With HSE06, we obtain for a substitutional Hg impurity at the In site (site 3 of 7) in In7P4As3 in Cm (4.76% Hg substitution) a theoretical widest gap in the density of states around EF of 0.781 eV and a theoretical ε(lowest unoccupied) − ε(highest occupied) of 0.000 eV.
With r2SCAN, we obtain for the (11-20) surface of MgCd2ZnSe4 in P3m1 (4.2 Å film) an EA of 3.4 eV.
Calculations on a substitutional Cd impurity at the Al site (next to 8 Al and 4 Ti) in Al4TaTi in I-4m2 (site fraction 1/16) with MVS yield an electronic density of states near the Fermi level (within about 0.4 eV) of 0.427 states/eV per atom.
With PBEsol, we obtain for IrRuBaO6 in P312 a net spin moment of 0.1 Bohr magnetons per atom.